Calculated properties

rev-vdW-DF2 gives nitrogen adatom on NH-precovered ruthenium (0001) (9.8 × 10¹⁴ NH per cm²) (slab cell with a surface area of 1.02 nm²) (remark: this method missed its lab check on clean surfaces) a reaction energy of formation from gaseous NH$_{3}$ and gaseous H$_{2}$ of 0.81 eV and a shift in adsorption energy vs. the clean surface (positive if weaker) of 1.18 eV.